DFT results

Within WC, SrZn2Ag3 [P6/mmm] (remark: doubtful: it includes the strain energy of another functional's geometry) is found to have a ΔEf of -0.23 eV atom⁻¹.

Within PET-OMat-S (machine-learned potential), NaTlSe2 [R3m] is found to have a ΔEf of -0.49 eV atom⁻¹.

Ba₂TlNbO₆ [Fm-3m, cubic] was studied in HSE06, where its ΔEf equals -2.46 eV atom⁻¹.

Pd₂SiGeS₈ [P-1, triclinic] was studied in rVV10, where its ΔEf equals -0.42 eV atom⁻¹.

Sc₂CuRh₃Si₄ [C222, orthorhombic] was studied in LAK (remark: doubtful: it includes the strain energy of another functional's geometry), where its ΔEf equals -0.85 eV atom⁻¹.

BaLa₂O₄ [Cmcm, orthorhombic] was studied in MACE-MPA-0 (machine-learned potential), where its ΔEf equals -3.30 eV atom⁻¹.

Within MACE-MPA-0 (machine-learned potential), Mg₂ZrO₄ [Pbam, orthorhombic] is found to have a ΔEf of -3.03 eV atom⁻¹.

Within LDA, NaLiGa₂S₄ [I-4, tetragonal] (remark: doubtful: it includes the strain energy of another functional's geometry) is found to have a ΔEf of -1.06 eV atom⁻¹.

MgPb₂SnS₄ [C2/m, monoclinic] was studied in PET-OMat-S (machine-learned potential), where its ΔEf equals -0.70 eV atom⁻¹.

LiScSSe [Cc, monoclinic] was studied in r2SCAN, where its ΔEf equals -1.75 eV atom⁻¹.

WSTe [P-6m2] was studied in r2SCAN+rVV10, where its ΔEf equals -0.43 eV atom⁻¹.

Within LDA, GaGe₂SbSe₅ [P3m1, trigonal] (remark: doubtful: it includes the strain energy of another functional's geometry) is found to have a ΔEf of -0.26 eV atom⁻¹.